First-principles data

formula & symmetry & theory & remark & result \\
\hline
CrLi₃F₆ & R3̄ & r2SCAN+U & - & cell volume per atom 10 Å³ per atom \\
LaPdO3 & R-3 & DFT (r2SCAN) & the magnetic order is undecided & largest site-resolved magnetic moment 0.63 Bohr magnetons; magnetisation μ_0M 0.16 T; spin polarization ratio at the Fermi energy (absolute value) 100 %; energy gain of the FM state over the most stable alternative spin configuration 1 meV per magnetic atom \\
Ni₅Mn₅H & C2/m & DFT (r2SCAN) & - & calculated density 7.45 g/cc; energy relative to the most stable decomposition products 21 meV/atom; cohesion energy 4.04 eV/atom; density of states at the Fermi energy 0.39 per eV per atom \\
ScO(OH) & Pmn21 & PBE0 & - & computed band gap E_g 7.1 eV \\
Ba4Fe4O11 & C2/m & DFT (r2SCAN) & - & ΔH_f -2.2 eV/atom \\
Os₂ErSi₂ & I4/mmm & DFT (r2SCAN) & - & ΔH_f -0.8 eV/atom \\
CoNa₄O₄ & Cmcm & r2SCAN+U & - & ΔH_f -1.4 eV/atom \\
ZnCo₇ & Fm3̄m & DFT (r2SCAN) & - & largest site-resolved magnetic moment 2.00 Bohr magnetons; magnetisation μ_0M 1.63 T; spin polarization ratio at the Fermi energy (absolute value) 75 %; energy gain of the FM state over the most stable alternative spin configuration 116 meV per magnetic atom \\